Calculated properties

Within DFT-HSE06, Ca on Al's site in luzonite Ga3AlAs4 in P-43m (an ordered alloy) is found to have a Ca–As nearest-neighbour bond length for charge 0 of 2.75 Å, a Ca dopant offset from the lattice site at q = 0 of 0.40 Å, a Ca–As nearest-neighbour bond length for charge -1 of 2.72 Å and a Ca dopant offset from the lattice site at q = -1 of 0.04 Å.